DFT results

NaBaSbSe₃ (space group P2₁/c)
functional: r2SCAN+rVV10
mean Na Bader volume: 10.6 Å³
mean Ba Bader volume: 27.3 Å³
mean Sb Bader volume: 27.5 Å³
mean Se Bader volume: 38.4 Å³